## AgIn3As2Te2 [P-4m2]
Boltzmann equation in r²SCAN results
relative coherence contribution to the lattice thermal conductivity at 300 K (r2SCAN): 2.85 %
mean relative phonon linewidth at 300 K (r2SCAN): 2.8 %

## Ca2ZrO4 [Pbam]
Boltzmann equation in r²SCAN results
relative coherence contribution to the lattice thermal conductivity at 300 K (r2SCAN): 5.11 %
κL anisotropy (max/min) at 300 K from the r²SCAN phonon BTE: 2.07
minimum over directions of the lattice thermal conductivity κl at 300 K from r2SCAN Boltzmann transport: 6.44 W/m·K
mean relative phonon linewidth at 300 K (r2SCAN): 2.0 %
average lattice thermal conductivity at 300 K from the Boltzmann transport equation with r2SCAN: 8.86 W/m·K

## Sc2In4O9 [P-3c1]
Boltzmann equation in r²SCAN results
relative coherence contribution to the lattice thermal conductivity at 300 K (r2SCAN): 5.00 %
κL anisotropy (max/min) at 300 K from the r²SCAN phonon BTE: 1.00
minimum over directions of the lattice thermal conductivity κl at 300 K from r2SCAN Boltzmann transport: 10.38 W/m·K
mean relative phonon linewidth at 300 K (r2SCAN): 1.8 %
average lattice thermal conductivity at 300 K from the Boltzmann transport equation with r2SCAN: 10.41 W/m·K

## In2Si2O7 [P21/c]
Boltzmann equation in r²SCAN results
relative coherence contribution to the lattice thermal conductivity at 300 K (r2SCAN): 4.26 %
κL anisotropy (max/min) at 300 K from the r²SCAN phonon BTE: 1.33
minimum over directions of the lattice thermal conductivity κl at 300 K from r2SCAN Boltzmann transport: 6.08 W/m·K
mean relative phonon linewidth at 300 K (r2SCAN): 1.6 %
average lattice thermal conductivity at 300 K from the Boltzmann transport equation with r2SCAN: 6.82 W/m·K

## CaIrO3-type magnesium metasilicate
Boltzmann equation in r²SCAN results
relative coherence contribution to the lattice thermal conductivity at 300 K (r2SCAN): 4.05 %
κL anisotropy (max/min) at 300 K from the r²SCAN phonon BTE: 2.56
minimum over directions of the lattice thermal conductivity κl at 300 K from r2SCAN Boltzmann transport: 9.96 W/m·K
mean relative phonon linewidth at 300 K (r2SCAN): 1.7 %
average lattice thermal conductivity at 300 K from the Boltzmann transport equation with r2SCAN: 17.10 W/m·K
experiment: MgSiO3 (enstatite, Pbca): thermal conductivity 4.47 W/(m K) (293 K)